Computed values

Compound, Space group, Case, Method, Remark, Result
H migration toward the Si-terminated (111) face of NiSi₂ from below, -, "most weakly bound atom of a 9.8 atoms/nm² H adlayer (5 per cell), the rest remaining adsorbed, from its most stable site at a depth of 2.58–5.16 Å to its most stable subsurface site within 2.58 Å of the surface", r2SCAN+rVV10 on rescaled rev-vdW-DF2 geometries, not checked against measurements, overall activation energy (no ZPE) 0.00 eV
gas-phase CO⁺ formation via e⁻ + Ru(CO)₂(PF₃) → Ru(CO)(PF₃) + CO⁺ + 2e⁻, -, -, ωB97M-V//ωB97X-D3(BJ), not checked against measurements; a ground state's spin is unsure, minimum energy thermochemically required for the reaction at 0 K 15.77 eV
molybdenum disilicide, I4/mmm, "C11b-type structure, fully relaxed shear deformation in the (001)[100] system", DFT (r2SCAN), -, relative volume change at 21% shear strain 3.2 %; relative volume change at 23.2% shear strain 3.9 %; relative volume change at 23.9% shear strain 4.3 %; relative volume change at 24.5% shear strain 4.6 %; relative volume change at 25.4% shear strain 5.0 %; relative volume change at 26.2% shear strain 5.6 %
"Cl atom transfer from adsorbed SiCl₂I₂ to the Si-terminated NbSi₂(101̄2) surface, leaving SiClI₂*", -, -, harmonic transition-state theory on optB88-vdW//rev-vdW-DF2, "the same calculation in rev-vdW-DF2 missed its lab check on barriers; only an estimate, as no saddle converged", "200 °C forward rate constant, log10(k/s⁻¹) 9.9; 300 °C forward rate constant, log10(k/s⁻¹) 10.3; 400 °C forward rate constant, log10(k/s⁻¹) 10.6; common logarithm of the rate constant of the back reaction in s⁻¹ per site, at 300 °C and unit coverages -1.6; log10 of the reaction probability per gas-surface collision at 300 °C -0.8"
monoclinic hafnium oxide, P2₁/c, "complex of a C dopant on an O site and a Mg dopant on a Hf site (C_{O}–Mg_{Hf}), most stable geometry for each charge state", hybrid DFT (HSE06), not checked against measurements, Ω_rel at q = 0 1.4 Å³
bromine incorporated at one Si lattice site 1.5 Å beneath the CoSi₂(111) surface (Si-terminated), -, -, rev-vdW-DF2, "this method missed its lab check on pure metals; the thin clean slab is slightly more stable with its upper planes slid; metastable, as the impurity lies over 1 eV lower away from the site", "incorporation energy of Br in place of Si (Br supplied by gaseous HBr minus ½ H₂, displaced atom going to crystalline Si) 3.06 eV; E_segr from a like site at 6.1 Å depth to this site (negative if exothermic) 0.01 eV"
a-Si₃N₄ with 4.3 NH₂/nm² and 4.3 NH/nm², -, "reaction [C5H7O2]* + HfCp2Cl2 → Cl* + [C5H7O2]Hf(C5H5)2Cl (HfCp2Cl2 = dichlorobis(cyclopentadienyl)hafnium) at a full inhibitor layer of acetylacetone (enol) (bound by Hacac + NH2* → C5H7O2* + NH3; 3.4 per nm²), less one molecule per cell,, supercell area 1.16 nm², p_gas = 10 Pa", transition-state theory on ωB97M-V//r2SCAN+rVV10, "not checked against measurements; a higher saddle may lie on the way; a spectator ligand has slipped on or left its metal; from a constrained structure, not a true saddle; its edge-sharing tetrahedra may be unusually reactive; one patch of a glass that a learned potential made; the slab has a lower form; with estimated vibrations", "log10 of the net rate per site in s⁻¹ at 150 °C, ignoring competing reactions -34.3; log10 of the net rate per site in s⁻¹ at 250 °C, ignoring competing reactions -28.2; log10 of the net rate per site in s⁻¹ at 350 °C, ignoring competing reactions -24.1"
gas-phase reaction YF3 + NH3 → YF2(NH2) + HF, -, -, ωB97M-V//PBE0-D3(BJ), not checked against measurements, enthalpy of reaction at 298 K 127.0 kJ/mol; Gibbs energy change on reaction at 298 K and 1 bar 127 kJ/mol; Gibbs energy change on reaction at 500 K and 1 bar 126 kJ/mol; Gibbs energy change on reaction at 700 K and 1 bar 124 kJ/mol
wurtzite AlN with Sc on 25% of the cation sites, -, "(0001) film at -2% biaxial strain, one quasi-random Al36Sc12N48 cell, lowest unconstrained path found for polarization reversal in 48 formula units", HSE06 on r2SCAN+rVV10 geometries, not checked against measurements, activation barrier for ferroelectric switching 82.2 meV per formula unit
Ir, Fm-3m, "jump of one solute Mg atom into a neighboring Ir vacancy, 2.72 Å jump with fractional vector 0, 0.5, 0.5", PBEsol + a wind-force scattering model, the same calculation in r2SCAN missed its lab check; its sign is often wrong in transition metals, "electromigration wind-force coefficient K, Z*_wind × ρ, with j parallel to the jump vector (negative = force in the direction of electron flow) 28 uOhm cm"
"InGaZnO₄ (amorphous, low density, 5.24 g/cm³)", -, "O atom (bonded to 1 In, 1 Ga and 1 Zn; to 2 In, 1 Ga and 1 Zn without the defect; 3.01 Å from the defect) at interstitial H (charge +1; as a hydroxyl; nearest metals Ga at 2.4 Å, Zn at 2.5 Å, In at 2.9 Å, Zn at 2.9 Å and Zn at 3.0 Å)", HSE06 on r2SCAN geometries, such values missed their lab check; a learned potential made the glass; includes a lasting rearrangement of the glass, ¹⁷O NMR quadrupolar coupling parameter C_Q 3.10 MHz
amorphous SiBCN with 8% H (modelled as Si28B24N54C8H10), -, "one triplet O2 molecule, at one cell's lowest site, centred 2.82 Å from the nearest atom of the undisturbed glass, closest contact O to H 2.57 Å, at rest", r2SCAN+rVV10, the glass is a bond-switching model; the search can miss sites where the gas takes an electron or reacts, "rigid-host harmonic ω_max of the guest 1620 1/cm; 2nd highest harmonic frequency from the guest-only partial Hessian 70 1/cm; guest harm. vib. freq. (3rd highest, glass fixed) 50 1/cm; ω_harm of the guest (4th highest mode, fixed host) 40 1/cm"
Li₂AgIn, F4̄3m, DFT-r2SCAN optimised crystal structure, r2SCAN + Boltzmann transport with a constant relaxation time, this method missed its lab check on Hall coefficients for a constant mean free path, weak-field ordinary Hall coefficient at 295 K 1.04 ×10⁻¹⁰ m³/C
zinc-blende GeSi, F-43m, interstitial Ni, hybrid DFT (HSE06), a lower state may be missing; a charge may not be stable; this method missed its lab check, "maximum stable charge state, q_max 1 e; lowest charge state that is stable 0.00 e"
"Ga–As bond scission in GaCl₂(H₂O)-AsH₂, a molecular model of GaAs, via acidic hydrolysis with H₃O⁺ in water", -, "3 more waters included explicitly, 1 mol dm⁻³ etchant, proceeds by hydrolysis", ωB97M-V/SMD//B3LYP-D4, "this method missed its lab check; the change with temperature is unreliable; the metal has fewer neighbors than in many solids, so may react far more easily than its film; the metal may hold too few waters; ωB97M-V's barriers on metals are below measured ones", "free energy of activation ΔG_act (80 °C, max. rise from reactants or any prior minimum) 78.3 kJ/mol; log10 of the per-bond transition state theory rate in s⁻¹ at 80 °C in 1 M etchant 1.3; free energy of activation ΔG_act (160 °C, max. rise from reactants or any prior minimum) 95.0 kJ/mol; log10 of the per-bond transition state theory rate in s⁻¹ at 160 °C in 1 M etchant 1.5"
Pca2_1 ZrO₂ (101) slab in vacuum (8 cation layers), -, "polar along c, 1 O removed from each face per 37 Å² cell and 2 Cl added per O removed, polarity labels refer to the as-cut slab", r2SCAN+rVV10, "not checked against measurements; the film left that phase as it relaxed, and what it became depends on the search", cation Bader charge averaged over cation layer 1 (layer 1 at the positive polar face) 2.61 e; cation Bader charge averaged over cation layer 2 (layer 1 at the positive polar face) 2.66 e; cation Bader charge averaged over cation layer 3 (layer 1 at the positive polar face) 2.68 e; cation Bader charge averaged over cation layer 4 (layer 1 at the positive polar face) 2.68 e; cation Bader charge averaged over cation layer 5 (layer 1 at the positive polar face) 2.68 e; cation Bader charge averaged over cation layer 6 (layer 1 at the positive polar face) 2.68 e
ZB Ga₀.₇₅Sc₀.₂₅N containing 8.33% lutetium (cation basis), -, "stress-free, Ga₃₂Sc₁₂Lu₄N₄₈ SQS supercell, one configuration", DFT (r2SCAN), not checked against measurements, a-axis lattice constant 4.644 Å
"GaN:Zn,Mo (6.25 and 2.08 cat%, respectively), layered hexagonal structure with the layers fixed flat", -, "stress-free, Ga₄₄Zn₃MoN₄₈ SQS supercell, one configuration", r2SCAN+rVV10, -, volume/cation 22.35 Å³; axial ratio 1.427
quartz (silica), P3₂21, "Au dopant on a Si site (Au_{Si}), net magnetization 0 μB (q = -1), 1 μB (q = -2)", DD-r2SCAN, "a lower electronic state was found; one vibration describes it poorly; other motions may carry the capture; such barriers missed their lab check, and real ones can be far lower", Marcus barrier for electron capture in charge state -1 0.03 eV
amorphous Ga-Zn oxide (Ga:Zn = 1:2), -, "O vacancy (charge +1; the missing O was bonded to 1 Ga and 2 Zn; nearest metals Ga at 1.9 Å, Zn at 2.2 Å, Zn at 2.3 Å, Zn at 3.3 Å and Zn at 3.4 Å)", HSE06 on r2SCAN geometries, not checked against measurements; a learned potential made the glass; this form is never the stable one in HSE06, "root-mean-square width of the entire electron spin resonance spectrum arising from indium, gallium and hydrogen hyperfine interactions 56.6 mT; rms width of the whole ESR spectrum from In, Ga and H hyperfine coupling with the dominant nucleus omitted 1.8 mT; spin participation ratio (as a fraction of a cell of about 160 atoms) 0.038"
an O vacancy in amorphous In-Ga oxide (In:Ga = 2:1), -, "180-atom sample no. 5, Fermi level at the conduction band minimum, against ½O2", hybrid DFT (HSE06), a learned potential made the glass; not checked against measurements, "defect formation energy at the lowest-energy site, q = 0 2.12 eV"
"α-Al₂O₃(0001), hydroxylated, 15.3 bridging OH groups/nm²", -, "reaction O-H* + Zr(NEtMe)4 → O-Zr(NEtMe)3* + HNEtMe (first ligand exchange), 1.37 nm² slab cell", HSE06-D3(BJ)//r2SCAN+rVV10, not checked against measurements; other bonds change too, reaction energy with both reactants and products at infinite separation -2.03 eV
the reaction RhCl(PF3)2* → RhCl(PF3)* + PF3* on Rh(111) precovered with 6.4 Cl per nm², -, 1.57 nm² cell, RPBE//rev-vdW-DF2, "the saddle has no imaginary mode on a rigid slab; the saddle is mainly another motion than the bond's breaking; the reactant is unbound in this method, so this means little", activation energy from the adsorbed reactant 1.30 eV
"F⁻ formation from gaseous InF₃(C₂H₄) by electron-induced ion-pair dissociation, leaving InF₂(C₂H₄)⁺", -, -, ωB97M-V//ωB97X-D3(BJ), not checked against measurements, minimum energy thermochemically required for the reaction at 0 K 9.05 eV